Simulation summary

At the r²SCAN+rVV10//rev-vdW-DF2 level, CCO(ads) → CO(ads) + C(ads) on Rh(211) (remark: the same calculation in rev-vdW-DF2 missed its lab check; the slab's lower magnetic state isn't used) shows an activation barrier from the adsorbed reactant of 0.47 eV. At the r²SCAN+rVV10//rev-vdW-DF2 level, the reaction CHOH* → CH* + OH* on Ru(10-15) (remark: the same calculation in rev-vdW-DF2 missed its lab check) shows an activation barrier from the adsorbed reactant of 0.41 eV. At the rev-vdW-DF2 level, the elementary step CCCHCHCCHO* + * → CCCHCHCCO* + H* on Mo(111) (remark: this method missed its lab check) shows an activation barrier from the adsorbed reactant of 0.33 eV.